We ran HSE06 on r2SCAN geometries on an O atom (bonded to 1 In and 3 Zn; 3.52 Å from the defect) at interstitial H (charge -1; as a hydroxyl; nearest metals Zn at 2.4 Å, In at 2.5 Å, Zn at 2.7 Å, Zn at 2.7 Å and In at 2.9 Å) in a-InGaZnO (In:Ga:Zn = 2:1:2) (remark: such values missed their lab check; a learned potential made the glass; metals trap two of the electrons, and in HSE06 such forms are almost never as stable as charge +1; includes a lasting rearrangement of the glass) and found that its ¹⁷O C_Q is 2.65 MHz.
When an O atom (bonded to 1 Ga and 3 Zn; 3.66 Å from the defect) at interstitial H (charge -1; as H on metal; nearest metals Zn at 1.6 Å, Zn at 1.7 Å, Ga at 3.0 Å, In at 3.1 Å and Zn at 3.1 Å) in low-density a-InGaZnO4 (ρ = 5.24 g/cm³) is calculated with HSE06 on r2SCAN geometries (remark: such values missed their lab check; a learned potential made the glass; usually not the lowest form at this charge; includes a lasting rearrangement of the glass), the ¹⁷O C_Q is -1.93 MHz.
We ran HSE06 on r2SCAN geometries on an O atom (bonded to 1 In and 3 Zn; 3.37 Å from the defect) at interstitial H (charge -1; as H on metal; nearest metals Zn at 1.7 Å, In at 1.9 Å, Ga at 2.9 Å, Zn at 3.4 Å and Zn at 3.5 Å) in amorphous In-Ga-Zn oxide (In:Ga:Zn = 1:1:2) (remark: such values missed their lab check; a learned potential made the glass; usually not the lowest form at this charge) and found that its ¹⁷O C_Q is -3.83 MHz.
We ran r2SCAN with semicore states on an O atom (bonded to 3 In at 2.02 to 2.10 Å) in a-InGaZnO (In:Ga:Zn = 5:1:3) (defect-free, melt-quenched sample 2) (remark: such values missed their lab check; a learned potential made the glass) and found that its ¹⁷O C_Q is 5.12 MHz.
We ran r2SCAN on an O atom (bonded to 2 Ga and 2 Zn; to 2 Ga and 1 Zn without the defect; 2.36 Å from the defect) at interstitial H (charge +1; as a hydroxyl; nearest metals Zn at 2.4 Å, In at 2.4 Å, Zn at 2.6 Å, Ga at 2.7 Å and Zn at 2.9 Å) in amorphous In-Ga-Zn oxide (In:Ga:Zn = 2:2:1) (remark: such values missed their lab check; a learned potential made the glass) and found that its ¹⁷O C_Q is 1.49 MHz and its ηQ is 0.83.
We ran LAK on r2SCAN geometries on an O atom (bonded to 1 In, 1 Ga and 2 Zn; 3.16 Å from the defect) at an O vacancy (charge 0; the missing O was bonded to 1 In, 2 Ga and 1 Zn; nearest metals Ga at 1.6 Å, In at 1.6 Å, Zn at 1.9 Å, Ga at 3.2 Å and Ga at 3.2 Å) in a-InGaZnO (In:Ga:Zn = 1:2:1) (remark: such values missed their lab check; a learned potential made the glass; includes a lasting rearrangement of the glass) and found that its ¹⁷O C_Q is 1.90 MHz.
When an O atom (bonded to 3 In and 1 Ga; 2.79 Å from the defect) at an O vacancy holding one H (charge +1; as H on metal; the missing O was bonded to 4 In; nearest metals In at 2.1 Å, In at 2.2 Å, In at 2.3 Å, In at 3.0 Å and Ga at 3.3 Å) in amorphous indium gallium oxide with an atomic In:Ga ratio of 3:1 is calculated with HSE06 on r2SCAN geometries (remark: such values missed their lab check; a learned potential made the glass), the ¹⁷O C_Q is 3.25 MHz.
We ran r2SCAN on an O atom (bonded to 1 In and 2 Ga; 2.81 Å from the defect) at interstitial H (charge -1; as H on metal; nearest metals Ga at 1.6 Å, In at 2.5 Å, Ga at 3.0 Å, Ga at 3.2 Å and Ga at 3.5 Å) in amorphous In-Ga oxide (In:Ga = 1:5) (remark: such values missed their lab check; a learned potential made the glass; usually not the lowest form at this charge) and found that its ¹⁷O C_Q is 6.11 MHz and its ηQ is 0.55.
We ran r2SCAN on an O atom (bonded to 3 Ga; 2.58 Å from the defect) at an O vacancy holding one H (charge -1; as H on metal; the missing O was bonded to 4 Ga; nearest metals Ga at 1.9 Å, Ga at 2.1 Å, Ga at 2.2 Å, Ga at 2.3 Å and Ga at 3.2 Å) in Ga2O3 in the amorphous state (remark: such values missed their lab check; a learned potential made the glass; metals trap two of the electrons, and in HSE06 such forms are almost never as stable as charge +1) and found that its ¹⁷O C_Q is 5.15 MHz and its ηQ is 0.30.
When an O atom (bonded to 1 In, 1 Ga and 2 Zn at 1.88 to 2.13 Å) in a-InGaZnO (In:Ga:Zn = 2:3:1) (defect-free, melt-quenched sample 1) is calculated with LAK on r2SCAN geometries (remark: such values missed their lab check; a learned potential made the glass), the ¹⁷O C_Q is 2.72 MHz.
When an O atom (bonded to 1 In and 3 Zn at 1.96 to 2.13 Å) (the higher in coupling of 2 such) in amorphous indium zinc oxide with an atomic In:Zn ratio of 1:3 (defect-free, melt-quenched sample 4) is calculated with HSE06 on r2SCAN geometries (remark: such values missed their lab check; a learned potential made the glass), the ¹⁷O C_Q is 2.81 MHz.
When an O atom (bonded to 2 In and 2 Zn; 2.40 Å from the defect) at an O vacancy (charge +2; the missing O was bonded to 2 In, 1 Ga and 1 Zn; nearest metals Ga at 2.1 Å, In at 2.4 Å, In at 2.5 Å, Zn at 2.7 Å and In at 3.0 Å) in amorphous In-Ga-Zn oxide (In:Ga:Zn = 4:2:3) is calculated with HSE06 on r2SCAN geometries (remark: such values missed their lab check; a learned potential made the glass), the ¹⁷O C_Q is -2.00 MHz.
We ran HSE06 on r2SCAN geometries on an O atom (bonded to 1 Ga and 2 Zn at 1.82 to 1.89 Å) in a-InGaZnO (In:Ga:Zn = 2:1:1) (defect-free, melt-quenched sample 2) (remark: such values missed their lab check; a learned potential made the glass) and found that its ¹⁷O C_Q is 5.47 MHz.
We ran HSE06 on r2SCAN geometries on an O atom (bonded to 2 Ga and 1 Zn; 3.29 Å from the defect) at interstitial H (charge -1; as H on metal; nearest metals Zn at 1.7 Å, Zn at 2.0 Å, Zn at 2.2 Å, Zn at 3.0 Å and Ga at 3.2 Å) in amorphous gallium zinc oxide with an atomic Ga:Zn ratio of 1:5 (remark: such values missed their lab check; a learned potential made the glass; usually not the lowest form at this charge) and found that its ¹⁷O C_Q is 5.34 MHz.
When an O atom (bonded to 1 In and 2 Zn; 2.84 Å from the defect) at an O vacancy holding one H (charge -1; as H on metal; the missing O was bonded to 1 In and 3 Zn; nearest metals Zn at 1.6 Å, Zn at 1.8 Å, In at 2.0 Å, Zn at 2.2 Å and Zn at 3.1 Å) in a-InGaZnO (In:Ga:Zn = 5:1:6) is calculated with LAK on r2SCAN geometries (remark: such values missed their lab check; a learned potential made the glass; it may ionize in a larger cell; metals trap two of the electrons, and in HSE06 such forms are almost never as stable as charge +1), the ¹⁷O C_Q is -3.12 MHz.
When an O atom (bonded to 1 Ga and 3 Zn at 1.95 to 2.15 Å) in amorphous gallium zinc oxide with an atomic Ga:Zn ratio of 1:1 (defect-free, melt-quenched sample 1) is calculated with r2SCAN (remark: such values missed their lab check; a learned potential made the glass), the ¹⁷O C_Q is -1.92 MHz and the ηQ is 0.82.
When an O atom (neighbours Ga at 1.82 Å (which has 4 O), Zn at 1.94 Å (4 O), Zn at 2.02 Å (4 O); 2.57 Å from the defect) at interstitial H (charge -1; as H on metal; nearest metals Zn at 1.6 Å, Zn at 1.8 Å, In at 2.9 Å, Zn at 3.0 Å and In at 3.3 Å) in a-InGaZnO (In:Ga:Zn = 1:1:4) is calculated with HSE06 on r2SCAN geometries (remark: such values missed their lab check; a learned potential made the glass; usually not the lowest form at this charge), the ¹⁷O C_Q is 4.86 MHz and the ηQ is 0.61.
When an O atom (bonded to 4 In; 3.46 Å from the defect) at interstitial H (charge -1; as H on metal; nearest metals In at 1.9 Å, In at 1.9 Å, In at 2.1 Å, In at 3.0 Å and In at 3.2 Å) in amorphous indium zinc oxide with an atomic In:Zn ratio of 5:1 is calculated with LAK on r2SCAN geometries (remark: such values missed their lab check; a learned potential made the glass; usually not the lowest form at this charge), the ¹⁷O C_Q is -2.96 MHz.
We ran LAK on r2SCAN geometries on an O atom (bonded to 1 In and 2 Ga at 1.84 to 2.20 Å) in amorphous In-Ga-Zn oxide (In:Ga:Zn = 2:1:3) (defect-free, quenched sample 1) (remark: such values missed their lab check; a learned potential made the glass) and found that its ¹⁷O C_Q is 3.67 MHz.
We ran LAK on r2SCAN geometries on an O atom (bonded to 2 Ga and 1 Zn; 3.72 Å from the defect) at interstitial H (charge -1; as a hydroxyl; nearest metals Zn at 2.4 Å, In at 2.7 Å, Ga at 2.7 Å, Zn at 2.7 Å and In at 2.8 Å) in amorphous In-Ga-Zn oxide (In:Ga:Zn = 1:3:2) (remark: such values missed their lab check; a learned potential made the glass; metals trap two of the electrons, and in HSE06 such forms are almost never as stable as charge +1; includes a lasting rearrangement of the glass) and found that its ¹⁷O C_Q is -2.92 MHz.
We ran r2SCAN with semicore states on an O atom (bonded to 2 Ga and 1 Zn at 1.86 to 2.05 Å) in amorphous In-Ga-Zn oxide (In:Ga:Zn = 1:3:6) (defect-free, quenched sample 3) (remark: such values missed their lab check; a learned potential made the glass) and found that its ¹⁷O C_Q is -4.93 MHz.
We ran HSE06 on r2SCAN geometries on an O atom (bonded to 4 In; 2.97 Å from the defect) at an O vacancy holding one H (charge -1; as H on metal; the missing O was bonded to 2 In and 1 Ga; nearest metals Ga at 2.0 Å, In at 2.7 Å, In at 3.0 Å, In at 3.1 Å and In at 3.4 Å) in a-InGaZnO (In:Ga:Zn = 10:1:1) (remark: such values missed their lab check; a learned potential made the glass; it may ionize in a larger cell; metals trap two of the electrons, and in HSE06 such forms are almost never as stable as charge +1; includes a lasting rearrangement of the glass) and found that its ¹⁷O C_Q is -2.98 MHz.
We ran HSE06 on r2SCAN geometries on an O atom (bonded to 4 In; 3.95 Å from the defect) at interstitial H (charge -1; as a hydroxyl; nearest metals In at 2.6 Å, In at 2.6 Å, Zn at 2.7 Å, In at 2.7 Å and Zn at 2.7 Å) in amorphous indium zinc oxide with an atomic In:Zn ratio of 1:1 (remark: such values missed their lab check; a learned potential made the glass; the structure isn't a minimum in HSE06; it may ionize in a larger cell; metals trap two of the electrons, and in HSE06 such forms are almost never as stable as charge +1; includes a lasting rearrangement of the glass) and found that its ¹⁷O C_Q is 3.51 MHz.
When an O atom (bonded to 3 In and 1 Zn; to 2 In and 1 Zn without the defect; 2.90 Å from the defect) at an O vacancy (charge 0; the missing O was bonded to 2 In and 2 Zn; nearest metals In at 2.0 Å, Zn at 2.0 Å, Zn at 2.1 Å, In at 2.4 Å and Zn at 3.4 Å) in amorphous indium zinc oxide with an atomic In:Zn ratio of 1:2 is calculated with r2SCAN (remark: such values missed their lab check; a learned potential made the glass; it may ionize in a larger cell), the ¹⁷O C_Q is 3.60 MHz and the ηQ is 0.84.